DFT (r2SCAN) predicts that the HfTi$_2$Ni$_4$Sb$_4$(1 0 1) surface in I$\bar{4}$2m (top layer a half-occupied layer of Sb, then Ni, from the bulk band edges) has an ionization potential (IP) of 4.8 eV.